Q: What does DFT-PBEsol give for a 2D sheet of BiSb₅Se₃Te₆ (uniaxial strain of -0.75% parallel to the shortest primitive vector) (remark: doubtful: the k-points may have missed a band edge, or a crossing of bands)?
A: The ionisation energy is 5.0 eV.

Q: What does DFT (LDA) give for a sheet of GeSb2SeTe3 (remark: doubtful: the k-points may have missed a band edge, or a crossing of bands)?
A: The ionisation energy is 5.2 eV.

Q: What does DFT-r2SCAN give for a sheet of PbBr2?
A: The ionisation energy is 7.3 eV.

Task: estimate the LAK result for a 2D sheet of BiOI (uniaxial strain of +3% parallel to the shortest primitive vector).
Answer: ionisation energy 6.5 eV

Task: estimate the MS2 result for a 2D sheet of tin oxide SnO.
Answer: ionisation energy 5.8 eV

Task: estimate the DFT-PBEsol result for a sheet of Hf2SSe3.
Answer: ionisation energy 5.6 eV

Task: estimate the DFT (LDA) result for a 2D sheet of Al₂InGaTeSe₃ (under an in-plane biaxial strain of -1%) (remark: doubtful).
Answer: ionisation energy 5.8 eV

Task: estimate the DFT-PBEsol result for a 2D sheet of hafnium zirconium titanium selenide HfZrTiSe₆ (under an in-plane biaxial strain of +1.2%).
Answer: ionisation energy 5.5 eV

Q: What does DFT (LDA) give for a 2D sheet of cadmium iodide CdI₂?
A: The ionisation energy is 6.4 eV.

Task: estimate the DFT-PBE result for a 2D sheet of NiIBr (under an in-plane biaxial strain of +4%) (remark: doubtful).
Answer: ionisation energy 5.4 eV

Task: estimate the DFT-r2SCAN result for a 2D sheet of tungsten selenide WSe₂ (under an in-plane biaxial strain of -1.2%).
Answer: ionisation energy 5.1 eV

Q: What does DFT-PBEsol give for a 2D sheet of tin sulfide SnS (under an in-plane biaxial strain of -0.75%)?
A: The ionisation energy is 4.4 eV.

Q: What does DFT-HSE06 give for a 2D sheet of nickel iodide NiI₂ (remark: not the ground state)?
A: The ionisation energy is 6.2 eV.

Task: estimate the rSCAN result for a 2D sheet of hafnium zirconium tin selenide HfZrSnSe₆ (under an in-plane biaxial strain of +4.5%).
Answer: ionisation energy 6.5 eV

Q: What does r2SCAN+D3(BJ) give for a sheet of In4TeSeS2 (remark: doubtful)?
A: The ionisation energy is 5.9 eV.

Task: estimate the r2SCAN+rVV10 result for a sheet of Hf2N2ClBr (remark: doubtful).
Answer: ionisation energy 6.6 eV